Calculated properties

InSiAsO<sub>6</sub> (space group No. 163), (10-12) surface; r2SCAN; surface formation energy: 1.27 J/m²
SiSe<sub>2</sub> (space group No. 122), (100) surface; r2SCAN; surface formation energy: 0.61 J/m²
CuLu (space group No. 63), (101) surface; r2SCAN; surface formation energy: 1.33 J/m²
IrOs<sub>2</sub>MnHf<sub>4</sub> (space group No. 123), (113) surface, spin polarization neglected; r2SCAN; surface formation energy: 2.80 J/m²